CaSrZrSnO6 (space group No. 123) was studied in GGA-PBEsol, where its electron effective mass m* equals 0.37 mₑ.